According to r²SCAN, Lu2Ni2Al in Immm (remark: not checked against measurements) has a fraction of the Fermi surface area on open sheets of 56 %, a contribution of closed hole sheets to the total Fermi surface area of 36 % and a closed electron pockets, proportion of FS area of 8 %.